- ordered Hf0.5Ti0.5O2(0 0 1) slab (space group P-1), top layer O, then O and Hf, from the bulk band edges: HSE06 conduction band minimum below the vacuum level 3.9 eV
- BiSb3Se6 (space group P21/m), Se vacancy (V_{Se}), site multiplicity 2, Wyckoff letter e, coordinates 0.59 0.25 0.91: DD-RSH-CAM (remark: further charges may be stable) (0/+2) CTL above the VBM 0.69 eV, (0/+2) CTL below the CBM 0.07 eV
- rhombohedral TaLiO3, O vacancy migration, +2 charge state: r2SCAN (remark: not checked against measurements) single-hop diffusion barrier at the shortest hop distance of 2.72 Å 0.91 eV
- BaSO4 (space group Pnma), (100) surface, ending in O (out of 3 O) over S, 2 O (out of 3 O), BaO, BaO and 3 O, from the bulk band edges: HSE06 conduction band minimum below the vacuum level 1.4 eV
- Sn4Pd3IrSr2(0 0 1) slab (space group P-4m2), top layer Pd, then 2 Sn: r2SCAN workfunction 4.4 eV
- BiScS3 (space group P21/m), (001) surface, ending in S over Bi, from the bulk band edges: r²SCAN+rVV10 conduction band minimum below the vacuum level 4.6 eV
- zincospiroffite (Zn2Te3O8), Zn-on-Te antisite (Zn_{Te}), site multiplicity 4, Wyckoff letter e, coordinates 0 0.87 0.25: HSE06 (-2/-1) CTL above the VBM 1.51 eV, (-2/-1) CTL below the CBM 3.24 eV
- ZrSi2O6 (space group C2/c), Si-on-Zr antisite (Si_{Zr}): r²SCAN with HSE06 band edges (remark: further charges may be stable) ZPL energy for electron capture by the +1 charge state 5.52 eV, E_rel (e⁻ capture at q = +1) 1.80 eV, avg. phonon energy (e⁻ capture at q = +1) 72 meV, lower-bound estimate of the Huang–Rhys parameter S for electron trapping in charge state +1 25.1, classical electron capture barrier for charge state +1 1.92 eV, emission maximum assuming radiative electron capture by a center of charge +1 3.72 eV
- Cd2Mg2TeSe3 (space group C2), Mg vacancy (V_{Mg}), growth conditions giving the lowest defect formation energy: r²SCAN+rVV10 with HSE06 band edges (remark: further charges may be stable) defect formation energy at the valence band maximum (q = +4) 1.55 eV, defect formation energy at the valence band maximum (q = +3) 1.11 eV, defect formation energy at the valence band maximum (q = +2) 1.02 eV, defect formation energy at the valence band maximum (q = 0) 2.27 eV, defect formation energy at the valence band maximum (q = -1) 2.89 eV, defect formation energy at the valence band maximum (q = -2) 4.33 eV
- GaIn2Cu3Se6(0 0 1) slab (space group C2), top layer CuInSe2, then CuSe, from the bulk band edges: HSE06 ionization energy 5.6 eV
- CdPb2O2Cl2 (space group C2/m): r²SCAN+rVV10 single-layer thickness (outermost atoms, center to center) 3.74 Å, interlayer distance in the bulk crystal 6.40 Å, shortest interlayer contact 3.55 Å
- Sn4TiO10(-1 1 2) slab (space group P-1), top layer 5 O, then Ti2Sn8O10: r2SCAN occupied surface-state level above the bulk VBM 0.31 eV, offset of the empty surface band minimum below the bulk CBM 0.74 eV, average surface stress (fxx + fyy)/2 (positive in tension) 0.8 N/m